First-principles data

With LAK on r²SCAN geometries, we obtain for an In atom (neighbours O at 2.08, 2.14, 2.21 and 2.29 Å; nearest metal Zn at 2.81 Å; 1.78 Å from the defect) with the most spin in its sphere at an O vacancy (charge +1; the missing O was bonded to 1 In, 1 Ga and 1 Zn; nearest metals In at 1.8 Å, Ga at 2.2 Å, Zn at 2.2 Å, Zn at 2.8 Å and Ga at 3.0 Å) in amorphous InGaZnO4 (cooled at 3 K/ps) (remark: not checked against measurements; a learned potential made the glass; it may ionize in a larger cell; the isotropic part lacks core polarization; this form is never the stable one in HSE06) a ¹¹⁵In isotropic hyperfine coupling constant of 2990 MHz, a smallest-magnitude eigenvalue of the In-115 hyperfine matrix of 2936 MHz, an A_mid(¹¹⁵In) (hyperfine principal value of intermediate magnitude) of 2940 MHz and a largest-magnitude eigenvalue of the In-115 hyperfine matrix of 3095 MHz.